{"formula": "a 5-atom Sb cluster on Si(111), with one CH3 on each top Si atom", "case": "lowest form found, unreacted with the surface", "xc": "rev-vdW-DF2", "remark": "the same calculation in r2SCAN+rVV10 missed its lab check", "island binding energy per atom with respect to well-separated adatoms (> 0 if bound) [eV]": 2.21, "energy to remove one atom from the cluster as an isolated adatom [eV]": 1.59, "binding energy per atom relative to free atoms (positive = bound) [eV]": 2.36, "dissociation energy into adsorbed 3-atom and 2-atom clusters [eV]": 2.22}
{"formula": "tetragonal rutile SnO2", "case": "substitutional N on the O site next to an O-site vacancy, charge +2, spin 1/2, about C2v symmetry, nucleus: O with 3 Sn at 2.04 to 2.07 Å, 3.45 Å from the atom with the most spin, mean of 2 alike", "xc": "r2SCAN on HSE06 geometries", "eQV_zz/h at the ¹⁷O nucleus [MHz]": 6.25, "Voronoi spin population of the atom [electrons]": 0.003}
{"formula": "perovskite SrTiO3:Zr (1 Zr_Ti per 4 f.u.)", "case": "(110) film clamped to the lattice of SrRuO3, space group P1, pseudocubic axes a ≤ b, single domain at 0 K and fixed strain", "xc": "LDA", "remark": "the same calculation in r2SCAN+rVV10 missed its lab check; for one orientation of the dopants; seems to include a switch that may be irreversible; the cell is polar, so this may be a frozen ferroelectric's response; omits the quantum motion that keeps real SrTiO3 non-polar", "out-of-plane dielectric constant between fields of ±1 MV/cm": 209, "P_ind normal to the film (E = 1 MV/cm, stiffer sense) [μC/cm2]": 17.72, "capacitive energy density at 1 MV/cm (E ⊥ film plane, stiffer bias direction) [J/cm³]": 3.94}
{"formula": "non-crystalline Al2O3 with 7.2 surface OH groups per square nanometer", "case": "reaction O-H* + Ru(C6H6)(chd) → O-Ru(C6H6)(chd·H)* (Ru(C6H6)(chd) = (benzene)(1,3-cyclohexadiene)ruthenium), 1.11 nm² cell, gas at 10 Pa", "xc": "transition-state theory on ωB97M-V//r2SCAN+rVV10", "remark": "r2SCAN+rVV10 missed its lab check on sticking probabilities; a lower path may exist; includes a surface proton's move; one patch of a glass that a learned potential made; other bonds change too; the slab has a lower form", "kB T² d ln k/dT for the reaction from the adsorbed state at 250 °C [eV]": 0.86, "base-10 logarithm of the unimolecular rate constant from the adsorbed state in s⁻¹ at 250 °C": 2.9, "log₁₀ of the forward reaction rate per surface site (s⁻¹) at 250 °C, back reaction ignored": -1.2}
{"formula": "GaAs", "sg": "F-43m", "case": "Si on As's site at the Ga core of the 90° Shockley partial, Burgers vector 1/6⟨112⟩, line along ⟨110⟩, glide plane (111), core structure: glide set, with the double-period reconstruction, one defect per 16.0 Å of line", "xc": "r²SCAN", "nearest-neighbor distance of Si at the dislocation core, charge state +1 [Å]": 2.36, "q_Löwdin(Si) at the dislocation core, defect charge q = +1 [e]": -0.02, "core-centre distance of the minimum-energy site, charge +1 [Å]": 0.4, "excess Voronoi cell volume in the defect-free core at its preferred segregation site (charge state +1) [%]": 2.2}
{"formula": "H atom transfer from adsorbed CH2CH to the Si-terminated Mo3Si(110) surface, leaving CH2C*", "xc": "harmonic transition-state theory on RPBE//rev-vdW-DF2", "log10 of the rate constant of the forward reaction in s⁻¹ at 200 °C": 6.7, "log10 of the rate constant of the forward reaction in s⁻¹ at 300 °C": 7.8, "log10 of the rate constant of the forward reaction in s⁻¹ at 400 °C": 8.6, "log10 of the reverse rate constant in s⁻¹ at 300 °C, per site at unit coverages": 10.5}
{"formula": "gaseous AlMe3(NHMe2)⁺", "case": "doublet, cation of: (dimethylamine)trimethylaluminium", "xc": "ωB97X-D3(BJ)", "shortest Al–C bond length (central atom to ligand) [Å]": 1.937, "maximum Al–C distance (central atom to ligand) [Å]": 2.351, "d(Al–N) [Å]": 1.989, "C-Al-C bond angle (min.) [degrees]": 98, "widest angle at aluminum between two Al–C bonds [degrees]": 134, "minimum bond angle θ(C–Al–N) [degrees]": 101}
{"formula": "non-crystalline HfO2 with 6.7 surface OH groups per square nanometer", "case": "(1-ethyl-1,4-cyclohexadiene)(ethylbenzene)ruthenium adsorbed, 1.19 nm² cell", "xc": "transition-state theory on rev-vdW-DF2//r2SCAN+rVV10", "remark": "not checked against measurements; crowded by its periodic images; one patch of a glass that a learned potential made", "molecular desorption activation energy from the local Arrhenius slope at 250 °C [eV]": 1.03, "log10(k_des/s⁻¹) for molecular desorption at 150 °C": 6.6, "log10(k_des/s⁻¹) for molecular desorption at 250 °C": 8.9, "log10(k_des/s⁻¹) for molecular desorption at 350 °C": 10.5, "log10(k_des/s⁻¹) for molecular desorption at 450 °C": 11.6}
{"formula": "amorphous In-Ga oxide (In:Ga = 2:1)", "case": "O atom (bonded to 2 In and 1 Ga; 3.35 Å from the defect) at an O vacancy holding one H (charge -1; as H on metal; the missing O was bonded to 3 In and 1 Ga; nearest metals In at 1.7 Å, Ga at 2.2 Å, In at 2.2 Å, Ga at 2.5 Å and Ga at 3.5 Å)", "xc": "HSE06 on r2SCAN geometries", "remark": "such values missed their lab check; a learned potential made the glass; metals trap two of the electrons, and in HSE06 such forms are almost never as stable as charge +1", "¹⁷O quadrupole coupling constant (C_Q) [MHz]": 4.80}
{"formula": "RuAl", "sg": "Pm-3m", "case": "randomly placed F atoms on Ru sites, 2.8 per 100 lattice sites, or 6% of the Ru sites", "xc": "GGA-PBEsol", "remark": "many defects may have changed form on relaxing", "DOS at EF [states/(eV atom)]": 0.77}
{"formula": "α-quartz SiO2", "sg": "P3221", "case": "interstitial Li, charge 0, spin 1/2, about C1 symmetry, nucleus: O with 2 Si at 1.61 to 1.75 Å and 1 Li at 1.86 Å, 1.75 Å from the atom with the most spin", "xc": "PBEsol on HSE06 geometries", "remark": "this charge is never the stable one; its structure isn't quite that of the measured centre", "¹⁷O Fermi contact term [MHz]": -16.7, "b(¹⁷O) in A∥ = a + 2b [MHz]": -1.00, "eQV_zz/h at the ¹⁷O nucleus [MHz]": -4.98, "Voronoi spin population of the atom [electrons]": 0.009}
{"formula": "low-density amorphous structure of InGaZnO4 at 4.75 grams per cubic centimetre", "case": "O atom (bonded to 2 In and 1 Zn at 1.99 to 2.09 Å), defect-free, quenched sample 7", "xc": "HSE06 on r2SCAN geometries", "remark": "such values missed their lab check; a learned potential made the glass", "¹⁷O quadrupole coupling constant (C_Q) [MHz]": 4.98}
{"formula": "Al0.75Sc0.25N:O in the held-flat layered hexagonal structure, O on 6.25% of anion sites, compensating cation vacancies on 2.08% of cation sites", "case": "stress-free, one quasi-random Al35Sc12N45O3 cell", "xc": "r2SCAN+rVV10", "mean net Bader charge of Al [e]": 2.52, "mean net Bader charge of Sc [e]": 1.89, "mean net Bader charge of N [e]": -2.35, "mean net Bader charge of O [e]": -1.63}
{"formula": "supported Au_5 cluster on bare GaN(10-10)", "case": "lowest form found, unreacted with the surface", "xc": "rev-vdW-DF2", "remark": "the same calculation in r2SCAN+rVV10 missed its lab check; a larger cell may hold a lower, longer shape", "island binding energy per atom with respect to well-separated adatoms (> 0 if bound) [eV]": 0.76, "energy to remove one atom from the cluster as an isolated adatom [eV]": 0.82, "per-atom energy with the bulk metal as zero [eV]": 0.61, "binding energy per atom relative to free atoms (positive = bound) [eV]": 2.76, "dissociation energy into adsorbed 3-atom and 2-atom clusters [eV]": 0.72}
{"formula": "H_i in a-Ga-Zn-O (Ga:Zn = 1:1)", "case": "charge +1, as a hydroxyl whose O is bonded to Zn at 1.97 Å, Ga at 2.03 Å, Zn at 2.16 Å, with the next O 1.76 Å from H", "xc": "r²SCAN", "remark": "a learned potential made the glass; this method's wavenumbers just missed their lab check", "calculated harmonic O-H stretch frequency [1/cm]": 3156, "bond length d(O-H) [Å]": 0.995, "Bader atomic charge of H [e]": 0.62}
{"formula": "the reaction SiHBr3* → SiHBr2* + Br* on Si-terminated tetragonal WSi2(112)", "xc": "optB88-vdW//rev-vdW-DF2", "remark": "not checked against measurements", "surface reaction energy ΔE, each adsorbate in its own cell [eV]": -1.49}
{"formula": "aqueous [ReO3Cl(OH)(H2O)]⁻ ion", "case": "distorted octahedral, singlet", "xc": "ωB97M-V/SMD//B3LYP-D4 with no outer waters", "q_IAO(Re) [e]": 2.14, "IAO-derived charge of ligand Cl [e]": -0.68, "q_IAO(OH ligand) [e]": -0.50, "IAO atomic charge averaged over the oxo O atoms [e]": -0.69, "sum of IAO atomic charges over the coordinated water molecule [e]": 0.11, "IAO charge on the most positive H [e]": 0.426}
{"formula": "AlAs", "case": "diffusion of interstitial P, path: the lowest for long-range travel, charge +1", "xc": "HSE06", "remark": "a rival form or path lies close; a doubtful electronic state; not checked against measurements", "lowest eigenvalue of the saddle-point elastic dipole tensor relative to the orientation-averaged ground state (positive for lattice expansion) [eV]": -5.1, "second-largest eigenvalue of the migration dipole tensor P_sad − ⟨Pgs⟩, ground state averaged over its orientations, positive sign for dilation [eV]": -2.9, "ΔP_max, largest principal elastic dipole of the transition state after subtracting the orientation-averaged ground-state dipole (positive for dilatation of the crystal) [eV]": 8.1}
{"formula": "bare Pt(111)", "case": "reaction HfCl4 → HfCl3* + Cl* at a full inhibitor layer of acetic acid (bound by AcOH → C2H3O2* + ½ H2; 7.2 per nm²), 1.67 nm² cell", "xc": "rev-vdW-DF2//r2SCAN+rVV10", "remark": "not checked against measurements; a higher saddle may lie on the way; from a constrained structure, not a true saddle; includes a rearrangement of the surface; the inhibitors move aside, over an unknown barrier; the top may be a constrained point on the way into the layer", "TS energy relative to separated reactants [eV]": 0.23, "inhibitor-induced shift in transition-state energy (inhibited minus uninhibited surface, each at its best site) [eV]": 1.44}
{"formula": "bare Ru(0001)", "case": "surface Ru atom (bonded to 9 Ru, and to Cl and W of the adsorbate; 0.1 Å above the adsorbate-free surface's top heavy atom; one of 2 alike) beside the adsorbed product of the step WCl5 → WCl4* + Cl*, coverage 0.99 per nm²", "xc": "PBEsol ΔSCF on r2SCAN+rVV10 geometries", "remark": "its lab check passed, but had no case like this; the product may have lower forms", "EB(Ru 3d5/2) (EF = 0, calibrated to one experimental line) [eV]": 279.72, "Ru 3d5/2 core-level shift with respect to the substrate line [eV]": -0.27}
{"formula": "electron-attachment-induced fragmentation of vapor-phase CoOF2 into CoOF⁻ and neutral F", "xc": "B2GP-PLYP-D3(BJ)//ωB97X-D3(BJ)", "remark": "not checked against measurements", "reaction threshold energy from thermochemistry at 0 K [eV]": 0.74}
{"formula": "c-BN", "case": "Ti interstitial", "xc": "HSE06", "remark": "a lower state may be missing; less sure for a partly filled d or f shell; a charge may not be stable; the host's gap may be too narrow; this method missed its lab check", "double donor level (+/2+) above Ev [eV]": 2.96, "double donor level (+/2+) below Ec [eV]": 2.83}
{"formula": "MoOCl4 on the bare molybdenum (110) surface", "case": "coverage 0.89 per nm², reacted: split into MoOCl (on Mo) and 3 × Cl (on Mo), 3 Mo-Cl bonds opened", "xc": "rev-vdW-DF2", "remark": "the same calculation in r2SCAN+rVV10 missed its lab check", "reactive adsorption energy from the gas (negative if exothermic) [eV]": -8.03}
{"formula": "isolated slab with 2 metal-atom layers built from bulk P21/c ZrO2 in the (111) orientation", "case": "with 4 × (O replaced by 2 F) on each face per 49 Å² cell", "xc": "r2SCAN+rVV10", "remark": "not checked against measurements", "mean cation q_Bader (cation layer 1 from the surface, two-face average) [e]": 2.75}
{"formula": "Sc-substituted AlN in the layered hexagonal phase, kept flat, with Sc at 33.3% cation-site occupancy", "case": "clamped to the wurtzite phase's (0001) plane at +3% biaxial strain, one quasi-random Al32Sc16N48 cell", "xc": "GGA-PBEsol", "remark": "not checked against measurements", "unit-cell parameter a [Å]": 3.366, "c [Å]": 4.340}
{"formula": "4H-SiC", "case": "substitutional Sn on the C site, on the 2b site with 4 Si neighbours at a mean 1.88 Å", "xc": "r2SCAN with HSE06 band edges", "remark": "a charge may not be stable", "most positive stable charge [e]": 3}
{"formula": "gaseous RuI2(CO)", "case": "name: carbonyldiiodoruthenium", "xc": "r2SCAN-D4//ωB97X-D3(BJ)", "remark": "not checked against measurements; a ground state's spin is unsure", "adiabatic IP [eV]": 8.48}
{"formula": "isolated slab with 6 metal-atom layers built from bulk P21/c Hf0.5Zr0.5O2 in the (-111) orientation", "case": "Hf and Zr in alternate planes, bare, doped with 1 Sr for Hf and 1 O vacancy per 44 Å² cell, dopants in the outermost cation layer", "xc": "r2SCAN+rVV10", "remark": "not checked against measurements; the k-mesh can miss a band edge", "ionisation energy at the face closer to the dopants [eV]": 5.53, "ionisation potential of the surface furthest from the dopants [eV]": 6.84, "dopant-side electron affinity [eV]": 1.59, "EA (far face) [eV]": 2.89, "computed bandgap (counting any surface states) [eV]": 3.9}
{"formula": "amorphous Ga2O3", "case": "O atom (bonded to 3 Ga; 3.73 Å from the defect) at interstitial H (charge -1; as a hydroxyl; nearest metals Ga at 2.4 Å, Ga at 2.5 Å, Ga at 2.5 Å, Ga at 2.6 Å and Ga at 2.7 Å)", "xc": "LAK on r2SCAN geometries", "remark": "such values missed their lab check; a learned potential made the glass; metals trap two of the electrons, and in HSE06 such forms are almost never as stable as charge +1; includes a lasting rearrangement of the glass", "¹⁷O quadrupole coupling constant (C_Q) [MHz]": 4.80}
{"formula": "splitting of chemisorbed CHOH into adsorbed HCO and a hydrogen adatom on Al-terminated θ-CuAl2(001)", "xc": "RPBE//rev-vdW-DF2", "forward activation barrier from the adsorbed reactant [eV]": 0.85}
{"formula": "amorphous 1:4:1 indium-gallium-zinc oxide", "case": "O atom (bonded to 2 Ga and 1 Zn; 3.28 Å from the defect) at interstitial H (charge -1; as a hydroxyl; nearest metals Ga at 2.4 Å, In at 2.4 Å, Ga at 2.6 Å, Ga at 2.7 Å and Ga at 3.3 Å)", "xc": "r²SCAN", "remark": "such values missed their lab check; a learned potential made the glass; metals trap two of the electrons, and in HSE06 such forms are almost never as stable as charge +1; includes a lasting rearrangement of the glass; the sign means little, as η is near 1", "¹⁷O quadrupole coupling constant (C_Q) [MHz]": 3.38, "ηQ": 1}
{"formula": "a-InZnO (In:Zn = 1:3)", "case": "O atom (bonded to 3 In and 1 Zn; 2.82 Å from the defect) at interstitial H (charge -1; as a hydroxyl; nearest metals Zn at 2.2 Å, Zn at 2.4 Å, Zn at 2.4 Å, In at 2.6 Å and Zn at 2.7 Å)", "xc": "r²SCAN", "remark": "such values missed their lab check; a learned potential made the glass; it may ionize in a larger cell; metals trap two of the electrons, and in HSE06 such forms are almost never as stable as charge +1; includes a lasting rearrangement of the glass; the sign means little, as η is near 1", "¹⁷O quadrupole coupling constant (C_Q) [MHz]": 2.07, "ηQ": 0.98}